Formula & Space group & Method & Formation energy [eV/atom] \\
\hline
Au$_{2}$CoFe & P4mm & r2SCAN & -0.09 \\
AlCr$_{4}$ & R-3m & r2SCAN & -0.11 \\